DFT results

crystal & space group & case & method & remark & result \\
\hline
Sn$_{7}$Co$_{3}$ & Im$\bar{3}$m & neutral vacant tin site (Va$_{Sn}$) (7-fold site), 40 atoms/cell & AM05 & - & density of electronic states g(E) within roughly 0.4 eV on either side of the Fermi level 0.477 states/eV per atom \\
ScBa$_{2}$P$_{2}$ & C2/c & neutral vacant barium site (Va$_{Ba}$), 30 atoms/cell & BLYP & - & density of electronic states g(E) within roughly 0.4 eV on either side of the Fermi level 0.603 states/eV per atom \\
CaNi4O8 & R-3m & - & DFT-PBEsol & doubtful: the moment doesn't fit the electron count, so bands are partly filled on this k-mesh & density of electronic states g(E) within roughly 0.4 eV on either side of the Fermi level 0.615 states/eV per atom; spin polarisation in the vicinity of the Fermi level 32.28 %; highest spin magnetic moment among all atomic sites 1.234 μ_B \\
ScY$_{12}$La$_{3}$ & P4/mmm & neutral scandium antisite on the lanthanum site (Sc$_{La}$) (site 2 of 2), 32 atoms/cell & DFT-PBEsol & - & density of electronic states g(E) within roughly 0.4 eV on either side of the Fermi level 1.578 states/eV per atom \\
Y$_{3}$MgBa$_{3}$Se$_{8}$ & R$\bar{3}$m & - & DFT-r2SCAN & - & density of electronic states g(E) within roughly 0.4 eV on either side of the Fermi level 0.215 states/eV per atom \\
Pt$_{2}$IrTi & P4/mmm & nickel on the platinum site (Ni$_{Pt}$), site fraction 1/16 & DFT-PBEsol & - & density of electronic states g(E) within roughly 0.4 eV on either side of the Fermi level 0.513 states/eV per atom \\
NbPt7 & C2/m & - & DFT-PBEsol & - & density of electronic states g(E) within roughly 0.4 eV on either side of the Fermi level 0.816 states/eV per atom \\
Sc$_{3}$Sb$_{2}$Te & C2/c & - & DFT-PBEsol & - & density of electronic states g(E) within roughly 0.4 eV on either side of the Fermi level 0.432 states/eV per atom \\
USb & Fm-3m & Hf substituting for U, 1 in 16 & DFT (LDA) & - & density of electronic states g(E) within roughly 0.4 eV on either side of the Fermi level 3.356 states/eV per atom; spin polarisation in the vicinity of the Fermi level 80.03 %; M$_{tot}$ per cell 37.7 μ_B; highest spin magnetic moment among all atomic sites 2.208 μ_B \\
GaRhMg$_{2}$ & P6$_{3}$/mmc & silicon on the gallium site (Si$_{Ga}$), site fraction 1/8 & GAM & - & density of electronic states g(E) within roughly 0.4 eV on either side of the Fermi level 0.478 states/eV per atom \\
Co5NiCu2 & Pmm2 & Mn substituting for Co (next to 8 Co and 4 Cu), 1 in 20 & DFT-HSE06 & - & density of electronic states g(E) within roughly 0.4 eV on either side of the Fermi level 0.281 states/eV per atom; spin polarisation in the vicinity of the Fermi level -20.25 %; M$_{tot}$ per cell 42.99 μ_B; highest spin magnetic moment among all atomic sites 3.736 μ_B \\
YMg$_{5}$Ca$_{2}$ & I4/mmm & neutral hydrogen in an interstitial position (H$_{i}$), 32 atoms/cell & DFT-PBEsol & - & density of electronic states g(E) within roughly 0.4 eV on either side of the Fermi level 0.667 states/eV per atom \\
CuPdIrTi & F$\bar{4}$3m & ruthenium on the iridium site (Ru$_{Ir}$), site fraction 1/8 & optPBE-vdW & - & density of electronic states g(E) within roughly 0.4 eV on either side of the Fermi level 0.353 states/eV per atom \\
tetragonal AlPt$_{3}$ & P4/mbm & lead on the aluminum site (Pb$_{Al}$), site fraction 1/8 & vdW-DF-cx & - & density of electronic states g(E) within roughly 0.4 eV on either side of the Fermi level 0.562 states/eV per atom \\
Sn$_{2}$InAu$_{2}$Sb & R3m & neutral gold antisite on the tin site (Au$_{Sn}$) (next to 4 Au, 3 Sb and 3 Sn), 24 atoms/cell & DFT-HSE06 & - & density of electronic states g(E) within roughly 0.4 eV on either side of the Fermi level 0.299 states/eV per atom \\
Sn$_{2}$CdTe$_{3}$ & I4/mmm & neutral tellurium antisite on the tin site (Te$_{Sn}$), 30 atoms/cell & DFT (LDA) & - & density of electronic states g(E) within roughly 0.4 eV on either side of the Fermi level 0.265 states/eV per atom \\
MnP-type PdSi & Pnma & - & HISS & - & density of electronic states g(E) within roughly 0.4 eV on either side of the Fermi level 0.213 states/eV per atom \\
V$_{16}$ON & Cmmm & - & GAM & - & density of electronic states g(E) within roughly 0.4 eV on either side of the Fermi level 1.048 states/eV per atom; energy of mixing ΔE$_{mix}$ (reference states: V$_{8}$O and V$_{8}$N, both in space group P42/mnm) -0.356 meV/atom \\
Zr$_{6}$HfMg & P4/mmm & yttrium on the zirconium site (Y$_{Zr}$) (next to 4 Hf and 8 Zr), site fraction 1/24 & DFT-PBEsol & - & density of electronic states g(E) within roughly 0.4 eV on either side of the Fermi level 1.189 states/eV per atom \\
Ca$_{5}$Ge$_{3}$ & I4/mcm & silicon on the germanium site (Si$_{Ge}$) (8-fold site), site fraction 1/12 & AM05 & - & density of electronic states g(E) within roughly 0.4 eV on either side of the Fermi level 0.529 states/eV per atom \\
AuIrLa$_{3}$ & Cmcm & neutral hydrogen in an interstitial position (H$_{i}$), 30 atoms/cell & HISS & - & density of electronic states g(E) within roughly 0.4 eV on either side of the Fermi level 0.682 states/eV per atom \\
HfMn2Pt9 & P4/mmm & Ag substituting for Pt (site 4 of 4), 2.78% Ag & DFT-PBEsol & - & density of electronic states g(E) within roughly 0.4 eV on either side of the Fermi level 0.657 states/eV per atom; spin polarisation in the vicinity of the Fermi level 32.59 %; M$_{tot}$ per cell 33.48 μ_B; highest spin magnetic moment among all atomic sites 3.826 μ_B \\
NiTi$_{2}$ & Fd$\bar{3}$m & lead on the titanium site (Pb$_{Ti}$) (14-fold site), site fraction 1/16 & DFT-HSE06 & - & density of electronic states g(E) within roughly 0.4 eV on either side of the Fermi level 0.541 states/eV per atom \\
Au$_{4}$Mg$_{6}$Sr & P$\bar{6}$m2 & - & MGGAC & - & density of electronic states g(E) within roughly 0.4 eV on either side of the Fermi level 0.423 states/eV per atom \\
A15 AlNb$_{3}$ & Pm$\bar{3}$n & silver on the niobium site (Ag$_{Nb}$), site fraction 1/24 & OFR2 & - & density of electronic states g(E) within roughly 0.4 eV on either side of the Fermi level 1.041 states/eV per atom \\
Fe$_{2}$Ta$_{2}$LaSr$_{3}$O$_{12}$ & P1 & - & DFT-HSE06 & - & density of electronic states g(E) within roughly 0.4 eV on either side of the Fermi level 0.021 states/eV per atom; spin polarisation in the vicinity of the Fermi level -100 %; highest spin magnetic moment among all atomic sites 4.189 μ_B \\
Co$_{4}$ZrP$_{2}$ & P4$_{2}$/mnm & neutral vacant zirconium site (Va$_{Zr}$), 28 atoms/cell & DFT-r2SCAN & - & density of electronic states g(E) within roughly 0.4 eV on either side of the Fermi level 0.824 states/eV per atom; spin polarisation in the vicinity of the Fermi level -27.68 %; M$_{tot}$ per cell 15.38 μ_B; highest spin magnetic moment among all atomic sites 1.111 μ_B \\
UPtGa & P-62m & Si substituting for Ga, 11.1% Si & DFT-PBEsol & - & density of electronic states g(E) within roughly 0.4 eV on either side of the Fermi level 1.806 states/eV per atom; spin polarisation in the vicinity of the Fermi level 68.45 %; M$_{tot}$ per cell 18.51 μ_B; highest spin magnetic moment among all atomic sites 1.825 μ_B \\
Hf$_{2}$GeSb & R3m & neutral vacant germanium site (Va$_{Ge}$), 28 atoms/cell & DFT-r2SCAN & - & density of electronic states g(E) within roughly 0.4 eV on either side of the Fermi level 0.481 states/eV per atom \\
NiGdO$_{3}$ & R$\bar{3}$c & nitrogen on the oxygen site (N$_{O}$), with 16.7% nitrogen & DFT-r2SCAN & - & density of electronic states g(E) within roughly 0.4 eV on either side of the Fermi level 0.214 states/eV per atom; spin polarisation in the vicinity of the Fermi level 74.68 %; M$_{tot}$ per cell 15 μ_B; highest spin magnetic moment among all atomic sites 6.920 μ_B \\
Ag$_{2}$Hf$_{3}$ & I4/mmm & - & DFT (LDA) & - & density of electronic states g(E) within roughly 0.4 eV on either side of the Fermi level 0.867 states/eV per atom \\
PtMoHf$_{2}$ & P4/mmm & neutral oxygen in an interstitial position (O$_{i}$), 32 atoms/cell & DFT-r2SCAN & - & density of electronic states g(E) within roughly 0.4 eV on either side of the Fermi level 0.641 states/eV per atom \\